First-principles data

| crystal | space group | method | ΔH_f [eV/atom] |
|---|---|---|---|
| orthorhombic K₄SiGeAs₄ | I222 | rev-vdW-DF2 | -0.43 |